Calculated properties

crystal & symmetry & functional & remark & heat of formation [eV atom⁻¹] \\
\hline
SnHf2MoS8 & P3m1 & PET-MAD-S 1.6 (machine-learned potential) & doubtful: it includes the strain energy of another functional's geometry & -1.16 \\
ordered Sn$_{0.5}$Ge$_{0.5}$O$_{2}$ & P321 & MACE-MPA-0 (machine-learned potential) & - & -1.59 \\